Simulation summary

Formula & Theory & Remark & 0 K thermochemical threshold energy [eV] \\
\hline
gas-phase dissociative electron attachment e⁻ + ZnMe(OCH2CF3) → Zn(OCH2CF3) + CH3⁻ & r²SCAN-D4//ωB97X-D3(BJ) & not checked against measurements & 3.16 \\